First-principles data

Crystal	Symmetry	Case	Functional	Principal ¹³C hyperfine value (smallest in size) [MHz]	Principal ¹³C hyperfine value (middle in size) [MHz]	Principal ¹³C hyperfine value (largest in size) [MHz]	Core-polarization part of the isotropic ¹³C hyperfine coupling [MHz]
C	Fd-3m	Be on C's site next to a vacancy of C, charge -3, spin 1/2, about Cs symmetry, nucleus: C with 3 C at 1.49 to 1.52 Å, with the most spin, mean of 2 alike	HSE06	171	172	283	-40.9